First-principles data

At the PET-MAD-S 1.6 (machine-learned potential) level, ZrCrO5 (Pm) shows an average volume per atom of 12.2 Å3/atom. At the PBEsol level, GdAgOSe (I41md) shows a cell length a of 5.330 Å, a unit-cell parameter c of 10.69 Å, a ρ of 7.877 g cm⁻³ and an average nearest-neighbor distance of 2.346 Å. At the rev-vdW-DF2 level, NaBiNH (R3m) shows a ρ of 6.507 g cm⁻³, an average nearest-neighbor distance of 2.410 Å, a cell length a of 3.559 Å, a unit-cell parameter c of 17.24 Å and an avg. NN distance at the Na site (3 neighbors) of 2.482 Å. According to WC, LiFeNb2O6 (Pmm2) (at 8 GPa) has a net spin moment of 0.32 μB per atom. According to GW (G0W0@PBE), zincblende magnesium monoxide has a calculated Eg (direct) of 5.562 eV. In experiments on MgO (Fm-3m), the band gap is 7.7 eV (direct, optical). At the PBEsol level, InGa2AlSe6 (R3) shows an average volume per atom of 22.1 Å3/atom. According to HSEsol, HfSiC2 (P63mc) has a calculated band gap Eg of 1.69 eV. According to PBE, HfTi6N7 (C2/m) (-2.4% uniaxial strain along [001]) has an average volume per atom of 9.8 Å3/atom. At the PBE0@PBE level, a freestanding sheet of Pd2TeSeS2 (-1% biaxial strain in its plane) (remark: doubtful) shows an electron affinity χ of 3.52 eV. According to HSEsol, ordered In0.5Ga0.5Se (P63mc) has a calculated band gap Eg of 1.12 eV. According to LDA, Cd5S4Se (R3m) has a hole conductivity effective mass (directional harmonic mean) of 0.305 m_0. According to PBEsol, L12 Fe3Ni (Pm-3m) (remark: doubtful) has an average volume per atom of 10.5 Å3/atom.